Calculated properties

Q: What does PET-MAD-S 1.6 (machine-learned potential) give for Hg3InGa2C3 (P-62m)?
A: The K0 is 85 GPa.